Compound  Symmetry  Case  Method  Remark  Result
decomposition of adsorbed Ir(CH₂CHCH₂)(CO) to adsorbed Ir(CH₂CHCH₂) and adsorbed CO on the Ir(100) surface  -  -  r²SCAN+rVV10//rev-vdW-DF2  the same calculation in rev-vdW-DF2 missed its lab check  activation barrier from the adsorbed reactant 0.32 eV
elementary step CH₃CH₂I(ad) → C₂H₅(ad) + I(ad) on acac-modified Mo(110) (ligand density 2.3 nm⁻²)  -  1.75 nm² cell, acac: acetylacetonate  optB88-vdW//rev-vdW-DF2  the same calculation in rev-vdW-DF2 missed its lab check on clean surfaces' barriers; the layer rearranges into a higher form than its reference, and a lower one may exist; the layer has a lower arrangement that the search missed  reverse activation barrier from the separately adsorbed products 2.53 eV
Si0.5Ge0.5(100), with OH on each dimer's Si and H on its Ge, on alternate sides of the row  -  C atom (in C4F6; bonded to 2 C and F) of reacted hexafluorobutadiene (inserted into a surface Ge-Si bond), coverage 0.82 per nm²  PBEsol ΔSCF on r²SCAN+rVV10 geometries  not checked against measurements; one random arrangement of the alloy; other products may be lower; less sure, as electrons probably drifted into a level that the hole pulls down  core-level C 1s binding-energy shift (relative to C bonded to 2 C and F in gaseous C4F6) -2.05 eV
the gas-phase protolysis Ta((CH3)3CN)(N(CH3)2)3 + HI → Ta((CH3)3CN)(N(CH3)2)2I + HN(CH3)2  -  -  PW6B95-D3(BJ)//ωB97X-D3(BJ)  the same calculation in ωB97M-V missed its lab check on transition metals' reaction enthalpies  reaction enthalpy at 298 K -91.4 kJ/mol
HfS2  P-3m1  1T polytype, in tension along [0001], other stresses relaxed  r²SCAN+rVV10  -  volume change (at 12.5% tensile strain) 12.2 %; volume change (at 15% tensile strain) 14.7 %
H out-diffusion at the Al/Ru-terminated RuAl(110) surface  -  1.3 H atoms/nm², from the lowest-energy site at a depth of 2.15–4.3 Å to the lowest-energy site within 2.15 Å below the surface  BEEF-vdW on rescaled rev-vdW-DF2 geometries  not checked against measurements  overall barrier (without zero-point energy) 0.21 eV
HfO₂ (polar orthorhombic, No. 29) doped with Gd on 12.5% of cation sites and F on 6.25% of anion sites  -  zero stress, single Hf₂₈Gd₄O₆₀F₄ SQS cell, homogeneous polarization switching with polar and spacer layers interchanged  HSE06 on r²SCAN+rVV10 geometries  not checked against measurements; may be too low, as this method's own top may lie elsewhere; another path to the same state is lower  switching barrier 72.1 meV per formula unit
O₂ adsorbed on hydroxylated α-Al₂O₃(1-102), with 4.1 terminal OH and 4.1 bridging OH per nm²  -  non-dissociative adsorption, θ = 0.82 nm⁻²  r²SCAN+rVV10  not checked against measurements  adsorption energy (negative if bound) -0.25 eV